monoclinic V₃SnO₈ (P2), Ta substitutional on vanadium (site 2 of 3), 1-in-6 replacement by r²SCAN+D3(BJ) → electronic density of states near the Fermi level (within about 0.4 eV) 0.234 states/eV per atom, spin polarization P close to the Fermi level 99.89 %, total magnetization of the cell 6 μB, largest local spin magnetic moment μ_spin 1.386 μB
Ti3Pd5 (P4/mmm), W substituting for Pd (next to 5 Pd and 5 Ti), 1 in 20 by HISS → electronic density of states near the Fermi level (within about 0.4 eV) 0.528 states/eV per atom
cubic Au₇Zn (Fm-3m), Ga substitutional on Zn, 1-in-4 replacement by HSE → electronic density of states near the Fermi level (within about 0.4 eV) 0.260 states/eV per atom
CaCuO2 (P4/mmm), Cd substituting for Cu, 6.25% Cd by MS-PBEl → electronic density of states near the Fermi level (within about 0.4 eV) 0.160 states/eV per atom